- AlB2-type YbB2, (0001)-oriented surface, half a plane of Yb termination above 2 B: DFT-r2SCAN local magnetic moment of the topmost Yb atoms 0.13 μB
- Sr2MnMoO6 (space group P21/c), (10-1) surface, ending in O over O and O: r²SCAN+U surface relaxation Δz of the outer O atoms (relative to the slab center, outward positive) -0.33 Å
- YbZn2As2 (space group P-3m1): DFT-r2SCAN calculated energy gap including spin-orbit interaction 0.00 eV
- lisiguangite (PtCuBiS3), Cu_Pt defect, in the growth that favours it most: r²SCAN with HSE06 band edges (remark: further charges may be stable) defect formation energy at the valence band maximum (q = 0) 0.33 eV, defect formation energy at the valence band maximum (q = -1) 1.28 eV
- Ba5Sb4 (space group Cmce, No. 64), V_Sb defect, site 8f at 0 0.11 0.61: r²SCAN+rVV10 with HSE06 band edges (remark: further charges may be stable) trap level Et − Ev (1+/0) 0.35 eV, donor ionization energy (1+/0) 0.38 eV
- In7GeIrO8 (space group F-43m, No. 216), F_O defect, site 16e at 0.6 0.6 0.6: r²SCAN with HSE06 band edges trap level Et − Ev (1+/0) 1.38 eV, donor ionization energy (1+/0) 0.01 eV
- CaLaZn3 (space group Cmcm), (001) surface, ending in CaLaZn3 over CaLaZn3: DFT-r2SCAN γ_surf 1.00 J/m²
- SrBa2SeO6 (space group Fm-3m, No. 225), Li_Sr defect: r²SCAN with HSE06 band edges zero-phonon line (ZPL) for electron capture at q = 0 3.67 eV, dFC (electron capture, initial charge state 0) 1.04 eV, average phonon energy for electron capture in charge state 0 56 meV, lower bound on the HR factor for electron capture at charge 0 18.7, classical CC-diagram barrier to nonradiative electron trapping by a defect of charge 0 1.66 eV, peak emission energy Eem for electron capture at charge 0 (if radiative) 2.63 eV
- TiCuSi (space group Pnma), (100) surface, ending in Ti over Cu: DFT-r2SCAN γ_surf 2.38 J/m²
- Al3In2Ba3 (space group P6_3/mmc, No. 194), (10-10)-oriented surface, half a plane of Ba termination above 2 Al: DFT-r2SCAN work function Φ 2.61 eV
- Fe2YbGe2 (space group I4/mmm, No. 139), (001)-oriented surface, Yb termination above Ge: DFT-r2SCAN work function Φ 2.66 eV
- monoclinic HfO2, Zr_Hf-F_i complex: DFT-HSE06 (remark: Zr_Hf–F_i(+1) can rearrange into a lower defect; the host may rearrange around Zr_Hf–F_i(0); Zr_Hf–F_i can rearrange into a lower defect) trap level Et − Ev (1+/0) 0.50 eV, donor ionization energy (1+/0) 5.19 eV